Within DFT (r2SCAN), TaNbN2 [P-6, #174] is found to have an a-axis plasma frequency of 2.91 eV, a plasma frequency ωp along b of 2.91 eV and a c-axis plasma frequency of 3.10 eV.
Within DFT (r2SCAN), Sn2SeS [Pmn21, #31] is found to have a B0 of 24 GPa.